Crystal	Symmetry	System	Method	Result	observed
Ga4C3	R-3m	-	DFT (r2SCAN)	theoretical density 6.06 g/cm3; cohesive energy (E_coh) 4.42 eV/atom	-
MnSb2Se4	C2/m	-	r²SCAN+rVV10	theoretical density 5.58 g/cm3; decomposition energy ΔEd (compound minus competing phases) -2 meV/atom; cohesive energy (E_coh) 3.31 eV/atom	-
tetragonal NdRh2P2	#129	-	DFT (r2SCAN)	theoretical density 8.30 g/cm3; decomposition energy ΔEd (compound minus competing phases) 6 meV/atom; DOS at EF 0.46 per eV per atom	-
sudburyite (PdSb)	P63/mmc	-	r²SCAN+rVV10	theoretical density 9.31 g/cm3; cohesive energy (E_coh) 4.05 eV/atom; DOS at EF 0.399 per eV per atom	density 9.41 g/cm³ (sudburyite, calculated from X-ray cell)
Cs3W2N5	I41	-	DFT (r2SCAN)	theoretical density 5.98 g/cm3; decomposition energy ΔEd (compound minus competing phases) 27 meV/atom; cohesive energy (E_coh) 4.83 eV/atom	-
Cu2VO3(AsO4)	Cm	-	r²SCAN+U	theoretical density 4.44 g/cm3; decomposition energy ΔEd (compound minus competing phases) 9 meV/atom	-
triclinic Sr2La2MgTi3O12	#1	-	DFT (r2SCAN)	theoretical density 5.60 g/cm3; decomposition energy ΔEd (compound minus competing phases) 16 meV/atom; cohesive energy (E_coh) 6.55 eV/atom	-
TiCr2AlC2	P63/mmc	-	DFT (r2SCAN)	theoretical density 5.04 g/cm3; decomposition energy ΔEd (compound minus competing phases) -12 meV/atom; cohesive energy (E_coh) 5.51 eV/atom; DOS at EF 0.37 per eV per atom	density 5.04 g/cm³ (ceramic)
orthorhombic W2Si	#70	-	DFT-PBEsol	theoretical density 15.32 g/cm3; decomposition energy ΔEd (compound minus competing phases) 23 meV/atom; DOS at EF 0.42 per eV per atom	-
orthorhombic NbW	#65	-	DFT (r2SCAN)	theoretical density 13.72 g/cm3; decomposition energy ΔEd (compound minus competing phases) 18 meV/atom; cohesive energy (E_coh) 7.24 eV/atom; DOS at EF 0.60 per eV per atom	-
tetragonal Ti4TaIr	#123	-	DFT (r2SCAN)	theoretical density 9.50 g/cm3; decomposition energy ΔEd (compound minus competing phases) 103 meV/atom; cohesive energy (E_coh) 5.94 eV/atom; DOS at EF 0.95 per eV per atom	-
Ba3Pt	Cmmm	-	r²SCAN+rVV10	theoretical density 5.03 g/cm3; cohesive energy (E_coh) 3.68 eV/atom	-
SrCo7B16O32	C2	-	r²SCAN+U	theoretical density 4.26 g/cm3	-
orthorhombic ZrAu4	#62	-	DFT (r2SCAN)	theoretical density 16.16 g/cm3; decomposition energy ΔEd (compound minus competing phases) -25 meV/atom; cohesive energy (E_coh) 4.31 eV/atom; DOS at EF 0.36 per eV per atom	-
monoclinic Ca7Ni12MnO32	#8	-	r²SCAN+U	theoretical density 4.54 g/cm3; decomposition energy ΔEd (compound minus competing phases) 68 meV/atom	-
orthorhombic LaCuGa2	#63	-	DFT (r2SCAN)	theoretical density 6.98 g/cm3; decomposition energy ΔEd (compound minus competing phases) 14 meV/atom; cohesive energy (E_coh) 3.98 eV/atom; DOS at EF 0.56 per eV per atom	-
hexagonal GaTi4N3	#194	-	DFT (r2SCAN)	theoretical density 5.64 g/cm3; decomposition energy ΔEd (compound minus competing phases) -19 meV/atom; cohesive energy (E_coh) 6.15 eV/atom; DOS at EF 0.17 per eV per atom	-
orthorhombic RbSn3As3	#62	-	r²SCAN+rVV10	theoretical density 5.28 g/cm3; decomposition energy ΔEd (compound minus competing phases) -46 meV/atom; cohesive energy (E_coh) 3.25 eV/atom	-
tetragonal Cu16Cd8Sn7MoTe32	#121	-	r²SCAN+rVV10	theoretical density 6.09 g/cm3; decomposition energy ΔEd (compound minus competing phases) 38 meV/atom; cohesive energy (E_coh) 3.12 eV/atom	-
monoclinic C5H9ON	#14	-	r²SCAN+rVV10	theoretical density 1.30 g/cm3; decomposition energy ΔEd (compound minus competing phases) 91 meV/atom; cohesive energy (E_coh) 4.49 eV/atom	-
Hf3C2F2	R-3m	no spin	DFT (r2SCAN)	theoretical density 10.92 g/cm3; cohesive energy (E_coh) 7.20 eV/atom; DOS at EF 0.175 per eV per atom	-
cubic K6MnF8	#225	-	r²SCAN+U	theoretical density 2.55 g/cm3; decomposition energy ΔEd (compound minus competing phases) 14 meV/atom	-
monoclinic MnZr24W7N48	#8	-	DFT (r2SCAN)	theoretical density 7.02 g/cm3; decomposition energy ΔEd (compound minus competing phases) 23 meV/atom; cohesive energy (E_coh) 6.70 eV/atom	-
orthorhombic Zr4CN	#74	-	DFT (r2SCAN)	theoretical density 6.42 g/cm3; decomposition energy ΔEd (compound minus competing phases) 41 meV/atom; cohesive energy (E_coh) 6.88 eV/atom; DOS at EF 0.41 per eV per atom	-